First-principles data

compound  functional  work of separation [J/m²]  shortest distance across [Å]  interface dipole [eV]
trigonal ZrS2 (0001)/tetragonal MgGeP2 (110)  r²SCAN+rVV10  0.32  2.40  0.24
rhombohedral InSe (0001)/trigonal CaZn2P2 (0001)  r²SCAN+rVV10  0.45  2.77  -0.58